Computed values

Compound; Space group; System; Theory; Work function [eV]
Zr2Nb3Fe7(01-12) surface; P-3m1; -; DFT-PBEsol; 3.85
Mn2Ir(001) surface; Cmcm; -; DFT-r2SCAN; 4.30
Na2Mg3Pb2(001) surface; C2/m; -; DFT-r2SCAN; 2.28
RhBi2; P21/c; (001) surface; r²SCAN+rVV10; 4.37
MoMn2C(021) surface; Pnma; -; DFT-r2SCAN; 4.26
TaMoC; C2/m; (001) surface; DFT-r2SCAN; 4.40
MnRuSi(10-11) surface; P-62m; -; DFT-r2SCAN; 4.15
FeRu3(111) surface; Pm-3m; -; DFT-r2SCAN; 4.92
Ba2Fe3PdAs4(001) surface; P42/mcm; -; DFT-r2SCAN; 1.23
Mn2AlGe; I4/mmm; (312) surface; DFT-r2SCAN; 4.30
half-Heusler LiInGe; F-43m; (110) surface; DFT-r2SCAN; 3.76
FeCo4Ga3(103) surface; P4/mmm; -; DFT-r2SCAN; 4.42
Mn3Ga; Pm-3m; (110) surface; DFT-r2SCAN; 4.05
Ta2ReSi(110) surface; P42/nbc; -; DFT-r2SCAN; 4.38
MnIr3; P63/mmc; (10-10) surface; DFT-r2SCAN; 4.91
Ni12AlO26(0001) surface; R-3; -; DFT-r2SCAN; 8.68
Ru2P(111) surface; Fm-3m; -; DFT-r2SCAN; 4.69
LaCo4Al; Cmmm; (100) surface; DFT-r2SCAN; 3.64
Mo3Mn; P4/mmm; (110) surface; DFT-r2SCAN; 4.56
Fe4Co4C; I4/mmm; (213) surface; DFT-r2SCAN; 4.45
Heusler Ru2MnGa(110) surface; Fm-3m; -; DFT-r2SCAN; 4.57
NaFe4N4(110) surface; I4/m; -; DFT-r2SCAN; 2.81
antiperovskite MgCo3C; Pm-3m; (111) surface; DFT-PBEsol; 4.78
Sc2MnFeRu2(010) surface; Ama2; -; DFT-r2SCAN; 3.57